Simulation summary

Formula & Case & Theory & Remark & Direction-averaged linear strain of the lattice at zero stress [%] & c-axis lattice strain upon cell relaxation [%] & Relative change in lattice parameter perpendicular to c at zero stress [%] & Linear lattice strain per unit dopant concentration [Å³] & Calculated bandgap shift caused solely by the dopants' lattice strain [eV] \\
\hline
Bi-substituted GaN (P63mc, N-site dopant fraction 2.78%, dopant concentration 1.2×10²¹ cm⁻³) & periodically repeated neutral dopants, lattice constants fixed at the undoped r2SCAN values & r²SCAN & not checked against measurements & 1.084 & 1.116 & 1.069 & 8.88 & -0.220 \\